First-principles data

crystal; space group; method; formation energy [eV per atom]
La2Co2AlSi; P4mm; r²SCAN+rVV10; -0.46
ZrV3B4; Pmm2; DFT-PBEsol; -0.79